Computed values

Hf₂CSi (space group #59) by GGA-PBE -> density of electronic states g(E) within roughly 0.2 eV on either side of the Fermi level 0.267 states/eV per atom
TaWCN (space group #25), +1% (001) biaxial strain by MACE-MPA-0 (machine-learned potential) -> mean atomic volume 10.7 Å³ per atom
CdZnO₂ (space group #156), -0.75% (0001) biaxial strain by GGA-PBEsol (remark: without LO-TO splitting) -> maximum zone-center phonon frequency (no LO-TO splitting) 543 cm-1
ZrSiC₂ (space group #186) by GGA-PBE -> mean atomic volume 13.4 Å³ per atom
TaNb₂C₃ (space group #71), [010], [100] shear strain component = +4.5% by PET-OMat-S (machine-learned potential) -> total energy per atom referenced to zero strain 9.572 meV per atom, shear component of the stress tensor 6.147 GPa
hexagonal BN, +2% uniaxial strain parallel to [0001] by optB88-vdW -> electron band mass 0.53 mₑ
TiCu (space group #187) by GGA-PBE -> density of electronic states g(E) within roughly 0.2 eV on either side of the Fermi level 1.183 states/eV per atom, average electron speed at the Fermi level 2.725 10⁵ m/s
stannite Cu₂ZnSnS₄, -2% uniaxial strain parallel to [001] by MACE-MPA-0 (machine-learned potential) -> total energy per atom referenced to zero strain 1.004 meV per atom, σ (uniaxial, tension positive) -0.780 GPa
HfMoS₄ (space group #187) by r²SCAN+D3(BJ) -> ΔH_f -1.27 eV atom⁻¹
WTaSe₃Te (space group #156), -0.8% uniaxial strain parallel to [112̄0] by PBE+D3(BJ) -> density of electronic states g(E) within roughly 0.2 eV on either side of the Fermi level 0.662 states/eV per atom, total energy per atom referenced to zero strain 0.712 meV per atom, σ (uniaxial, tension positive) -0.925 GPa
cubic perovskite SrSnO₃, under an applied pressure of 5 GPa by r²SCAN -> electron band mass 0.24 mₑ
B2 RbCl, +2.4% (110) biaxial strain by rSCAN -> total energy per atom referenced to zero strain 3.192 meV per atom, avg. in-plane stress (+ = tension) 0.827 GPa